With r2SCAN, we obtain for a neutral O vacancy in NaTiSi2O6 (space group C2/c) (O-rich) a formation energy of 5.88 eV.
With r2SCAN, we obtain for a (310)-oriented surface of MnCo intermetallic (space group Pm3̄m, #221) a work function of 3.97 eV.
With r2SCAN, we obtain for SnNb3O6 (space group P63) a volume of 14.0 Å³/atom.
Calculations on Mn₃FeCo₄ intermetallic (space group R3̄m, #166) with r2SCAN yield a largest atomic moment of 3.05 μB, a magnetisation of 2.18 T, a size of the spin polarisation at Fermi level of 80 % and a lead of parallel spins over the best other order of 102 meV per magnetic atom.